Simulation summary

crystal, space group, system, theory, remark, result
barium monoferrite, Ama2, "double counting: following, kelvin: 600", PBEsol+DMFT at 600 K, -, relative DMFT spectral weight of the magnetic ions at the poorer gap edge (taken as 0 for no gap or a gap set by a wide band) 43 %
CaPt₅Sb, R-3m, -, r2SCAN, the magnetic order is undecided, maximum on-site magnetic moment 0.12 Bohr magnetons; μ_0M_s 0.03 T; modulus of the electron spin polarization P(EF) 2 %; FM stabilisation energy against the most favourable competing order 2 meV per magnetic atom
Na₂H₂F₃(HF₂), Cm, -, HSE06, -, calculated bandgap 9.14 eV
barium magnesium tantalate, P-3m1, -, r2SCAN, -, enthalpy of formation -3.31 eV per atom